Simulation summary

formula & symmetry & case & method & remark & result & measured \\
\hline
Ag1 Cr1 Te2(11$\bar{2}$0) surface & R3m, rhombohedral & 4.1 Å thin film & r2SCAN & - & largest spin moment on one atom 3.317 μB & - \\
NaSn5 & P-421m & Cd substituting for Na, 1 in 4 & r2SCAN & doubtful: the k-mesh, or the interpolation on it, may be too coarse & lattice constant a 6.339 Å; lattice constant c 9.004 Å & - \\
C1 Hf2 N3 Ti2(11$\bar{2}$0) surface & R$\bar{3}$m, rhombohedral & 4.7 Å thin film & PBE & - & mean distance to the nearest neighbour 2.129 Å; distance between the film's outermost nuclei 3.098 Å; shortest distance between two atoms 2.057 Å & - \\
O6 Pb2 Sc1 Ta1 & Amm2, orthorhombic & - & PBE & - & lattice constant a 8.183 Å; lattice constant b 5.849 Å; lattice constant c 5.950 Å & - \\
Br1 K1 O3 & R3m, rhombohedral & - & r2SCAN & - & hole mass (harmonic mean over directions) 1.455 m_e & - \\
Cd3SSe2 & I-4m2 & (100) surface, 8.6 Å film & PBE & - & calculated smallest direct gap 1.402 eV & - \\
2H-AlN(10$\bar{1}$0) surface & - & 13.5 Å thin film & PBE0@PBE & - & electron affinity 2.31 eV & AlN (wurtzite, P63mc): electron affinity 1.9 eV (298 K) \\
PtNiGeSi & P4mm & (110) surface, 4.7 Å film & PBEsol & - & density of states within about 0.2 eV of the Fermi level 0.277 states/eV per atom & - \\